DFT results

GGA-PBEsol predicts that the band of the S-H stretch of weakly hydrogen-bonded SH bonded to Mo (one mode per cell) at the reacting site after the step O-MoOCl3* + H2S → O-MoOCl2(SH)* + HCl (earlier: MoOCl4 binds at O-H and loses Cl as HCl) on OH-terminated α-cristobalite SiO$_2$(101) with 4.9 single Si-OH groups per nm² (cell covering 1.6 square nanometres) (remark: not checked against measurements; the product may have lower forms; rough, from few k-points) has an I$_{IR}$ per cell (in-plane, x + y) of 17 km/mol.

GGA-PBEsol gives the band of the Ge-H stretch of GeH bonded to three Si (one mode per cell) at the reacting site before the step H* + H* → H2(g) (at an adatom and the nearest rest atom (Si-H and Ge-H)) on otherwise clean Si(111)-2×2 with adatoms (cell covering 1.5 square nanometres) (remark: not checked against measurements; rough, from few k-points) an I$_{IR}$ per cell (in-plane, x + y) of 0.2 km/mol.